DFT results

ωB97M-V//ωB97X-D3(BJ) run on gaseous MgCl(NCO), name: chloro(isocyanato)magnesium finished: N 2p contribution to the hole orbital after ionisation without geometry relaxation = 59 %, O 2p contribution to the hole orbital after ionisation without geometry relaxation = 37 %, r.m.s. radius of the orbital that loses an electron on vertical ionisation = 1.5 angstrom